Simulation summary

Calculations on the (11-20) surface plane of V4Mo3Tc (space group R-3m, no. 166) with r²SCAN yield a work function of 4.6 eV. With r²SCAN+rVV10, we obtain for YBiS3 (space group Pnma, no. 62) a density of 5.24 g/cm³, an energy above competing phases of 36 meV/atom and a cohesive energy of 4.63 eV/atom. Calculations on the (100) surface plane of MnCo4Al5 (space group P4/m, no. 83) with r²SCAN yield a work function of 4.1 eV. With r²SCAN, we obtain for LuNi3Cu2 (space group R3m, no. 160) a density of 10.22 g/cm³, an energy above competing phases of 18 meV/atom, a cohesive energy of 4.60 eV/atom and a states at Fermi level of 0.52 per eV per atom. With r²SCAN (on a learned potential's structures, which DFT didn't relax again where its forces were small, with any size correction from that potential's own relaxations), we obtain for silicon carbide (space group Pnma, no. 62) (ion: Cu, by: interstitial, directions: 1) a migration barrier for interstitial Cu along the easiest path of 1.41 eV. With r²SCAN, we obtain for the (001) surface plane of ThOs2P2 (space group Pnma, no. 62) a surface energy of 1.7 J/m². With r²SCAN, we obtain for Cu7GaAl6O14 (space group C2/m, no. 12) a net magnetic moment of 0.0 μB per atom. Calculations on the (001) surface plane of Ru3Ga (space group C2/m, no. 12) with RPBE (remark: on (001), next to Ru) yield an energy of H2's fragments side by side in RPBE of -0.33 eV. With r²SCAN, we obtain for RbCuAu4 (space group P-6m2, no. 187) a bulk modulus of 79 GPa. With r²SCAN+rVV10, we obtain for a neutral O vacancy in Ba2AgO3 (space group Immm) a change of the net moment by a vacancy of 0.00 μB. With r²SCAN, we obtain for an interstitial He atom in Nb3AsS3 (space group P63/m, no. 176) a binding energy of one added He atom of -0.02 eV, a volume that one added He atom takes up of 0.3 Å³ and a change of the cell's net moment with one He atom added of 0.00 μB. In experiments on Re2N (phase not stated), the formation enthalpy is 4.1 kJ/mol (298 K). Calculations on Re2N (space group P63/mmc) with r²SCAN yield a formation energy of -0.1 eV per atom.